Calculated properties

formula; case; theory; classical barrier for nonradiative carrier capture [eV]; acceptor-related emission peak energy [eV]
tetragonal yttrium oxide fluoride; nitrogen atom occupying an oxygen lattice site (N_O); r2SCAN, against HSE06's band edges; 1.43; 2.88